PBEsol run on ZrTiSiGe(010) slab in P2_1/m, d_slab = 7.4 Å finished: mean density of states in a window of roughly ±0.2 eV centred on EF = 0.649 states/eV per atom
r²SCAN run on PtNiGeSi(010) slab in P2_1/m, d_slab = 5.4 Å finished: mean density of states in a window of roughly ±0.2 eV centred on EF = 0.549 states/eV per atom
PBE run on NiAl(10-10) slab in R-3m, d_slab = 6.3 Å finished: mean density of states in a window of roughly ±0.2 eV centred on EF = 0.634 states/eV per atom
r²SCAN run on GaSe(10-10) slab in P6_3/mmc, d_slab = 13.3 Å finished: mean density of states in a window of roughly ±0.2 eV centred on EF = 0.340 states/eV per atom
PBEsol run on WMoN(100) slab in I-4m2, d_slab = 4.2 Å finished: mean density of states in a window of roughly ±0.2 eV centred on EF = 0.863 states/eV per atom
PBE run on Zr2PtCu, (110)-cut slab, thickness ≈ 9 Å, Au substituted for the outermost Cu finished: mean density of states in a window of roughly ±0.2 eV centred on EF = 0.893 states/eV per atom
PBEsol run on hcp Li finished: mean density of states in a window of roughly ±0.2 eV centred on EF = 0.492 states/eV per atom, average vF = 7.659 10⁵ m/s
PBEsol run on TiVSi4(010) slab in P2/c, d_slab = 16.9 Å finished: mean density of states in a window of roughly ±0.2 eV centred on EF = 0.644 states/eV per atom